{"formula": "TiSi2-type TiGe2", "case": "compare: elements", "experiment": "band gap 0 eV (metallic, no gap)", "xc": "DFT (PBE)", "band gap in PBE [eV]": 0.00}
{"formula": "Heusler BiPd2Y", "case": "compare: mixture", "xc": "DFT (PBE)", "band gap in PBE [eV]": 0.00}
{"formula": "Sr3MgV2O9", "sg": "P-3m1", "case": "compare: mixture", "xc": "DFT (PBE)", "band gap in PBE [eV]": 1.24}